First-principles data

According to r2SCANh, CaCdTi2O6 in P21/m has a high-frequency dielectric constant of 5.56, a min. optical phonon freq. (Γ point) of -87 1/cm and a frequency of the highest optical mode at the Γ point (LO–TO splitting included) of 817 1/cm.
According to r²SCAN, CaNbO2N (calcium niobium oxynitride) in No. 26 has a high-frequency dielectric constant of 6.31, a min. optical phonon freq. (Γ point) of 104 1/cm and a frequency of the highest optical mode at the Γ point (LO–TO splitting included) of 978 1/cm.
According to r2SCANh, BaTiCN2F4 in No. 12 has a high-frequency dielectric constant of 4.01, a min. optical phonon freq. (Γ point) of -39 1/cm and a frequency of the highest optical mode at the Γ point (LO–TO splitting included) of 2267 1/cm.
At the PBEsol+U level, Nb3FeBa2Rb2O12 in No. 160 shows a high-frequency dielectric constant of 6.23, a min. optical phonon freq. (Γ point) of 72 1/cm, a frequency of the highest optical mode at the Γ point (LO–TO splitting included) of 818 1/cm and a mean infrared-active phonon frequency of 84 1/cm.
According to HSE06, on the structure from r2SCAN+U, ordered Na3Sr0.5Ca0.5Fe2P3O12 in No. 148 has a high-frequency dielectric constant of 2.70.
At the r2SCANh level, Ga2ZnSiAs4 in No. 121 shows a high-frequency dielectric constant of 10.47, a min. optical phonon freq. (Γ point) of 84 1/cm and a frequency of the highest optical mode at the Γ point (LO–TO splitting included) of 401 1/cm.
At the r²SCAN level, Al2MgSiP4 in No. 8 shows a high-frequency dielectric constant of 7.56, a min. optical phonon freq. (Γ point) of 95 1/cm, a frequency of the highest optical mode at the Γ point (LO–TO splitting included) of 517 1/cm and a mean infrared-active phonon frequency of 411 1/cm.
According to r2SCANh, Ti4Hg2LaNaO12 in No. 44 has a high-frequency dielectric constant of 5.83, a min. optical phonon freq. (Γ point) of 36 1/cm and a frequency of the highest optical mode at the Γ point (LO–TO splitting included) of 804 1/cm.
At the r2SCAN0 level, Ba2SiO4 (barium orthosilicate) in No. 220 shows a high-frequency dielectric constant of 3.11, a min. optical phonon freq. (Γ point) of -95 1/cm and a frequency of the highest optical mode at the Γ point (LO–TO splitting included) of 965 1/cm.
According to r2SCANh, W4Zn4Li2SiO16F6 in No. 12 has a high-frequency dielectric constant of 3.63, a min. optical phonon freq. (Γ point) of 31 1/cm and a frequency of the highest optical mode at the Γ point (LO–TO splitting included) of 941 1/cm.
At the HSE06, on the structure from r2SCAN+U level, W2Mn2Ca3O12 in No. 1 shows a high-frequency dielectric constant of 4.86.
At the HSE06, on the structure from r2SCAN+U level, TiNiLa2O6 in No. 11 shows a high-frequency dielectric constant of 4.90.
At the r²SCAN level, InGeSiP in No. 26 shows a high-frequency dielectric constant of 11.84.
According to HSE06+D3, Bi2Te2Se in No. 166 has a high-frequency dielectric constant of 24.85, a min. optical phonon freq. (Γ point) of 42 1/cm and a frequency of the highest optical mode at the Γ point (LO–TO splitting included) of 169 1/cm.
At the r²SCAN level, Li13I17 in No. 5 shows a high-frequency dielectric constant of 4.27.
According to r2SCAN0, Cs2Hf3O6(O2) in P21/m has a high-frequency dielectric constant of 2.95, a min. optical phonon freq. (Γ point) of 42 1/cm and a frequency of the highest optical mode at the Γ point (LO–TO splitting included) of 996 1/cm.
At the r²SCAN level, Na3PO4 in P-43n shows a high-frequency dielectric constant of 2.26, a min. optical phonon freq. (Γ point) of -70 1/cm and a frequency of the highest optical mode at the Γ point (LO–TO splitting included) of 1080 1/cm.
At the r²SCAN level, rucklidgeite (Bi2PbTe4) shows a high-frequency dielectric constant of 24.63.
According to r²SCAN, La2YGa3O9 in P3c1 has a high-frequency dielectric constant of 4.51, a min. optical phonon freq. (Γ point) of -14 1/cm and a frequency of the highest optical mode at the Γ point (LO–TO splitting included) of 721 1/cm.
At the r²SCAN level, ScGaAlN3 in Cc shows a high-frequency dielectric constant of 5.36, a min. optical phonon freq. (Γ point) of 171 1/cm, a frequency of the highest optical mode at the Γ point (LO–TO splitting included) of 811 1/cm and a mean infrared-active phonon frequency of 473 1/cm.
At the r2SCAN+U level, V2W2O11 in C2/m shows a high-frequency dielectric constant of 5.38, a lowest optic-mode frequency ω_opt,min of 11 1/cm, a frequency of the highest optical mode at the Γ point (LO–TO splitting included) of 1068 1/cm, a maximum refractive index n over all polarization directions of 2.49 and a maximum principal value of the tungsten Born effective charge tensor of 10.97 e.
According to r²SCAN, MoBa2O5 in No. 33 has a high-frequency dielectric constant of 4.29, a min. optical phonon freq. (Γ point) of 38 1/cm, a frequency of the highest optical mode at the Γ point (LO–TO splitting included) of 833 1/cm and a mean infrared-active phonon frequency of 127 1/cm.
At the HSE06, on the structure from r2SCAN+U level, NiWO4 in P-1 shows a high-frequency dielectric constant of 4.30.
At the r²SCAN level, Ti2GaLiO6 in No. 8 shows a high-frequency dielectric constant of 4.89, a min. optical phonon freq. (Γ point) of 91 1/cm, a frequency of the highest optical mode at the Γ point (LO–TO splitting included) of 844 1/cm, a frequency of the softest polar mode of 91 1/cm and a static birefringence of 4.74.
According to r²SCAN, Sc2Si4O11 in C2/c has a high-frequency dielectric constant of 3.07, a min. optical phonon freq. (Γ point) of 25 1/cm and a frequency of the highest optical mode at the Γ point (LO–TO splitting included) of 1217 1/cm.
At the r²SCAN level, SnTi2O5 in No. 63 shows a high-frequency dielectric constant of 7.81, a min. optical phonon freq. (Γ point) of -77 1/cm and a frequency of the highest optical mode at the Γ point (LO–TO splitting included) of 698 1/cm.
At the HSE06 level, Al5Tl4CsGe5O20 in No. 81 shows a high-frequency dielectric constant of 2.66, a min. optical phonon freq. (Γ point) of 17 1/cm and a frequency of the highest optical mode at the Γ point (LO–TO splitting included) of 974 1/cm.
According to HSE06, on the structure from r2SCAN+U, Ti5Cr4GeO18 in No. 2 has a high-frequency dielectric constant of 5.28.
According to HSE06, on the structure from r2SCAN+U, ScMoB2O6 in No. 148 has a high-frequency dielectric constant of 3.73.
According to r²SCAN, ordered Sn0.5Si0.5As in No. 10 has a high-frequency dielectric constant of 6.90, a min. optical phonon freq. (Γ point) of 35 1/cm, a frequency of the highest optical mode at the Γ point (LO–TO splitting included) of 426 1/cm and a highest principal value of the static permittivity tensor ε(0) of 9.0.
According to HSE06, on the structure from r2SCAN+U, NiTa2O6 (nickel tantalate) in No. 60 has a high-frequency dielectric constant of 4.84.
According to r²SCAN, Na2Si2O5 in P21 has a high-frequency dielectric constant of 2.24, a lowest optic-mode frequency ω_opt,min of 50 1/cm, a frequency of the highest optical mode at the Γ point (LO–TO splitting included) of 1181 1/cm and an inverse effective dielectric constant (1/ε_∞ − 1/ε_0) of 0.242.